DFT results

When Y3CoZn [P-1] is calculated with DFT (r2SCAN), the cell volume per atom is 24.1 Å³ per atom.
We ran r2SCAN+U shifted to the HSE06 gap on MnPaTiO6 [C2/c] and found that its calculated absorption onset energy minus bandgap is 0.24 eV, its direct absorption onset at α = 10 μm⁻¹ is 3.29 eV, its optical absorption coefficient for vertical transitions at a wavelength of 589 nm is 0.00 per μm and its limiting efficiency of a 0.5-micrometre-thick solar cell based on the direct absorption spectrum is 8.1 %.
When Y2Ni4GeP3 [P-4m2] is calculated with DFT (r2SCAN), the occupation n_4d per Y atom is 2.3, the normalized first moment of the occupied Y 4d projected density of states about EF is -3.40 eV, the occupation n_3d per Ni atom is 8.9, the normalized first moment of the occupied Ni 3d projected density of states about EF is -2.48 eV, the occupation n_4s per Ge atom is 1.4 and the normalized first moment of the occupied Ge 4s projected density of states about EF is -9.36 eV.
We ran DFT (r2SCAN) on recoil-free γ-ray resonance absorption by gadolinium-155 in Gd2Ge2O7 [P-1] and found that its average isomer shift relative to the SmPd3 source is 0.56 mm/s.
We ran DFT (r2SCAN) on Y2NbRuSi2 [P-4m2] and found that its 11 component of the elastic stiffness tensor in Voigt notation is 159 GPa, its 12 component of the elastic stiffness tensor in Voigt notation is 110 GPa, its 13 component of the elastic stiffness tensor in Voigt notation is 67.5 GPa, its 33 component of the elastic stiffness tensor in Voigt notation is 179 GPa, its 44 component of the elastic stiffness tensor in Voigt notation is 55.7 GPa and its 66 component of the elastic stiffness tensor in Voigt notation is 66.3 GPa.
We ran r2SCAN+U shifted to the HSE06 gap on NiSn3(PO4)4 [Pm] and found that its n∞ is 1.81, its optical dielectric constant is 3.29, its n(589 nm) is 1.87, its optical anisotropy Δn in the long-wavelength limit is 0.016, its optical anisotropy Δn (589 nm) is 0.035 and its direct absorption onset at α = 1 μm⁻¹ is 2.85 eV.
We ran DFT (r2SCAN) on SrLuCuS3 [Cmcm] and found that its energy separation between the two highest valence bands is 0.00 eV.
When Sc4Hf3Zr [C2/m] is calculated with DFT (r2SCAN), the Fermi-level density of states g(EF) in the presence of SOC is 1.37 per eV per atom and the binding energy per atom relative to free atoms (SOC included) is 4.90 eV per atom.